Simulation summary

compound; system; theory; remark; Bader charge of the reacting W atom at the transition state [e]; Bader charge of the reacting C atom at the transition state [e]; Bader charge of the reacting H atom at the transition state [e]
clean (110) facet of W; "reaction Mo(C6H6)2 → C12H11Mo* + H* (by C-H scission) at a full inhibitor layer of (dimethylamino)trimethylsilane (bound by SiMe3(NMe2) → SiC5H14N* + ½ H2; 2.0 per nm²), surface cell area 1.48 nm²"; r2SCAN+rVV10; the inhibitors move aside, over an unknown barrier; 0.23; -0.28; -0.11